{"compound": "TiTa2Mo", "space_group": "Immm", "method": "LDA", "remark": "doubtful: it includes the strain energy of another functional's geometry", "formation energy from the elements [eV/atom]": -0.1}
{"compound": "NiNbO4", "space_group": "C2/m", "method": "optPBE-vdW", "remark": "doubtful: it includes the strain energy of another functional's geometry", "formation energy from the elements [eV/atom]": -2.0}
{"compound": "Cs2HfBr5I", "space_group": "I4mm", "method": "r²SCAN", "formation energy from the elements [eV/atom]": -2.0}
{"compound": "BaAg2VSeS3", "space_group": "P1", "method": "SevenNet-l3i5 (machine-learned potential)", "formation energy from the elements [eV/atom]": -0.9}
{"compound": "Pd5CuIn4", "space_group": "P4/mmm", "method": "SOGGA", "remark": "doubtful: it includes the strain energy of another functional's geometry", "formation energy from the elements [eV/atom]": -0.5}
{"compound": "Sn2PN3", "space_group": "P2_1", "method": "WC", "remark": "doubtful: it includes the strain energy of another functional's geometry", "formation energy from the elements [eV/atom]": 0.2}
{"compound": "CsTlCu2Cl4", "space_group": "I222", "method": "HSE06", "formation energy from the elements [eV/atom]": -1.1}
{"compound": "Hf2TiN", "space_group": "Immm", "method": "PET-MAD-S 1.6 (machine-learned potential)", "formation energy from the elements [eV/atom]": -1.0}
{"compound": "HfTaNbWC4", "space_group": "Cm", "method": "PBEsol", "formation energy from the elements [eV/atom]": -0.6}
{"compound": "Y3LuAs2SbBi", "space_group": "Pm", "method": "r²SCAN", "formation energy from the elements [eV/atom]": -1.5}
{"compound": "In3Al2PSb4", "space_group": "R3m", "method": "r²SCAN", "formation energy from the elements [eV/atom]": -0.3}
{"compound": "Sc4Ni8Pt8Zn3Au", "space_group": "Fmm2", "method": "HSE06", "remark": "doubtful: it includes the strain energy of another functional's geometry", "formation energy from the elements [eV/atom]": -0.6}
{"compound": "Ta2Ti2Mo5", "space_group": "Fmm2", "method": "PET-OMat-S (machine-learned potential)", "formation energy from the elements [eV/atom]": -0.1}
{"compound": "BaSr3Sn2O8", "space_group": "Amm2", "method": "SevenNet-0 (machine-learned potential)", "formation energy from the elements [eV/atom]": -2.4}
{"compound": "Cs5HBr4", "space_group": "I4/mmm", "method": "mBEEF", "remark": "doubtful: it includes the strain energy of another functional's geometry", "formation energy from the elements [eV/atom]": -1.7}
{"compound": "Mg2InAsN4", "space_group": "Pmn2_1", "method": "vdW-DF-cx", "formation energy from the elements [eV/atom]": -0.6}
{"compound": "MgBePb2P4", "space_group": "I-4", "method": "SG4", "formation energy from the elements [eV/atom]": 0.0}
{"compound": "Hf2PtS3Se3", "space_group": "Cm", "method": "rVV10", "formation energy from the elements [eV/atom]": -1.1}
{"compound": "RhPt8Pd2", "space_group": "C2/m", "method": "HSE06", "remark": "doubtful: it includes the strain energy of another functional's geometry", "formation energy from the elements [eV/atom]": 0.0}
{"compound": "Hf3Sc3Mn2Ru4", "space_group": "I4/mmm", "method": "PBEsol", "formation energy from the elements [eV/atom]": -0.5}
{"compound": "Ga6PAs5", "space_group": "C2", "method": "LDA", "remark": "doubtful: it includes the strain energy of another functional's geometry", "formation energy from the elements [eV/atom]": -0.3}
{"compound": "Nb2Co5Ir", "space_group": "I4/mmm", "method": "BEEF-vdW", "formation energy from the elements [eV/atom]": -0.2}
{"compound": "MgCd3Zn2Te5S", "space_group": "Cm", "method": "PET-OMat-S (machine-learned potential)", "formation energy from the elements [eV/atom]": -0.5}
{"compound": "V8Mo3", "space_group": "C2/m", "method": "rMS-RPBEl", "remark": "doubtful: it includes the strain energy of another functional's geometry", "formation energy from the elements [eV/atom]": -0.1}